DFT results

According to PET-OMat-S (machine-learned potential), a neutral Se vacancy (site 3 of 6) in NbMo3Se6Te2 (P3m1) (36-atom cell, from the pure elements) (remark: doubtful: it includes the strain energy of another functional's geometry) has a defect formation energy of 3.1 eV.

According to DFT-HSE06, PdTl2F6 (No. 225) has a formation energy per atom of -1.7 eV atom⁻¹.

At the HSE03 level, the (100) face of CrCo3 (No. 139) (3.5 Å slab) shows a density of electronic states g(E) within roughly 0.2 eV on either side of the Fermi level of 0.305 states/eV per atom, an electron spin polarization in an energy window around E_F of -22.35 % and a largest local spin magnetic moment μ_spin of 3.739 μB.

At the DFT-r2SCAN level, a neutral Cd-on-Zn antisite defect (CdZn) (site 1 of 3) in Cd2HgZn3S6 (No. 6) (24-atom cell, chemical potentials of the pure elements) shows a defect formation energy of 0.4 eV.

At the DFT-r2SCAN level, Y2IrRh3Ge4 (C222) shows a unit-cell edge length a of 5.818 Å, a lattice parameter b of 5.820 Å and a unit-cell edge length c of 10.30 Å.

At the DFT-HSE06 level, a neutral Hg vacancy defect (VHg) in Cd2HgSeTe2 (No. 5) (24-atom cell, chemical potentials of the pure elements) (remark: doubtful: it includes the strain energy of another functional's geometry) shows a defect formation energy of 2.1 eV.

At the DFT-r2SCAN level, In replacing Au (InAu) in Sr2Au2Bi (No. 127) (on 1 of 12 sublattice sites) shows a substitution energy of 0.7 eV.

According to DFT-PBEsol, the (001) surface of MgAu8Al2 (C2/m) (12.4 Å film) has an average nearest-neighbour interatomic distance of 2.653 Å, a film thickness t from the outermost nuclear positions of 11.41 Å and a minimum nearest-neighbour distance of 2.583 Å.